1. CdBi$_2$Te$_2$Se$_2$ [C2], same cell size and shape as CdIn$_2$Te$_2$Se$_2$: HSE (remark: without LO-TO splitting) highest zone-center phonon 166 cm-1
2. LiTiNO [P$\bar{6}$m2]: DFT-LDA (remark: without LO-TO splitting) highest zone-center phonon 647 cm-1
3. CdHg$_2$Zn$_2$Se$_5$ [R3m], biaxial ε$_∥$ = +3.6%, (0001) plane: GGA-PBEsol (remark: without LO-TO splitting) highest zone-center phonon 216 cm-1
4. WRu$_2$ [P$\bar{1}$]: HISS (remark: without LO-TO splitting) highest zone-center phonon 253 cm-1
5. Ti4Cr [I4/m], -1.5% biaxial strain in the (001) plane: GGA-PBEsol (remark: without LO-TO splitting) highest zone-center phonon 274 cm-1
6. MgAg$_2$Cu [I4/mmm], biaxial ε$_∥$ = +2.4%, (110) plane: GGA-PBEsol (remark: without LO-TO splitting) highest zone-center phonon 255 cm-1
7. TiPd$_2$ [I4/mmm], +1% [100] uniaxial strain: r²SCAN (remark: without LO-TO splitting) highest zone-center phonon 211 cm-1
8. LuTaO$_4$ (lutetium tantalate) [Cmcm]: r²SCAN (remark: without LO-TO splitting) highest zone-center phonon 916 cm-1
9. SrPH [R3m]: PBEsol+D3 (remark: without LO-TO splitting) highest zone-center phonon 2069 cm-1
10. Sc$_3$In$_2$GaN$_6$ [P2/m]: PET-OMAD-S (machine-learned potential) (remark: without LO-TO splitting) highest zone-center phonon 612 cm-1
11. InGa$_3$AlSb$_5$ [Imm2]: r²SCAN (remark: without LO-TO splitting) highest zone-center phonon 328 cm-1
12. Sc$_4$AuIn$_3$ [P4/mmm]: PET-MAD-S 1.6 (machine-learned potential) (remark: without LO-TO splitting) highest zone-center phonon 240 cm-1
13. NaRb$_2$TlF$_6$ [R$\bar{3}$], biaxial ε$_∥$ = -1.5%, (0001) plane: GGA-PBEsol (remark: without LO-TO splitting) highest zone-center phonon 473 cm-1
14. GaAlB$_2$N$_4$ [Amm2], biaxial ε$_∥$ = -2.25%, (001) plane: PET-OMat-S (machine-learned potential) (remark: without LO-TO splitting) highest zone-center phonon 949 cm-1
15. SrRhGa [P4/nmm]: HISS (remark: without LO-TO splitting) highest zone-center phonon 241 cm-1
16. Ti [P6/mmm], +0.75% uniaxial strain along [0001]: r²SCAN (remark: without LO-TO splitting) highest zone-center phonon 233 cm-1
17. Zn$_6$In$_2$N [Fm$\bar{3}$m]: SOGGA (remark: without LO-TO splitting) highest zone-center phonon 252 cm-1
18. AlNb$_4$ [C2/m]: PET-OMat-S (machine-learned potential) (remark: without LO-TO splitting) highest zone-center phonon 275 cm-1
19. ZrTiHf$_2$O$_8$ [Immm]: PET-OMAD-S (machine-learned potential) (remark: without LO-TO splitting) highest zone-center phonon 777 cm-1
20. In3Ga2N5 [R3m]: r²SCAN (remark: without LO-TO splitting) highest zone-center phonon 694 cm-1
21. TiCuAl$_2$ [P4/mmm]: r²SCAN (remark: without LO-TO splitting) highest zone-center phonon 387 cm-1
22. VPt$_2$Ni$_2$ [C2/m]: PET-OMat-S (machine-learned potential) (remark: without LO-TO splitting) highest zone-center phonon 227 cm-1
23. LaNi$_2$Ge [R$\bar{3}$m]: GGA-PBEsol (remark: without LO-TO splitting) highest zone-center phonon 263 cm-1
24. Al$_3$N$_2$P [P3m1]: HISS (remark: without LO-TO splitting) highest zone-center phonon 841 cm-1
25. Mg$_3$Cu$_2$In [P4/mmm], biaxial ε$_∥$ = +1.5%, (001) plane: HSE (remark: doubtful: this method may have relaxed the cell to another structure than the given one; without LO-TO splitting) highest zone-center phonon 265 cm-1
26. Cu2SbTe [Amm2]: MACE-MPA-0 (machine-learned potential) (remark: without LO-TO splitting) highest zone-center phonon 184 cm-1
27. Ta$_2$Cr$_3$Mn [R$\bar{3}$m], same cell size and shape as Ta$_2$V$_3$Mn: r²SCAN (remark: without LO-TO splitting) highest zone-center phonon 342 cm-1
28. Ca2Au [I4/mmm]: SevenNet-0 (machine-learned potential) (remark: without LO-TO splitting) highest zone-center phonon 170 cm-1
29. Mo$_2$S$_2$SeTe [Cm], biaxial ε$_∥$ = -2%, (100) plane: PET-OMAD-S+D3(BJ) (machine-learned potential) (remark: without LO-TO splitting) highest zone-center phonon 438 cm-1
30. ordered Hf$_{0.25}$Ti$_{0.75}$C [Cmmm]: GGA-PBEsol (remark: without LO-TO splitting) highest zone-center phonon 752 cm-1
31. Mg$_3$HfTi$_2$N$_6$ [C2/m]: GGA-PBEsol (remark: without LO-TO splitting) highest zone-center phonon 691 cm-1
32. NaIO$_3$ (sodium iodate) [P6$_3$]: r²SCAN (remark: without LO-TO splitting) highest zone-center phonon 824 cm-1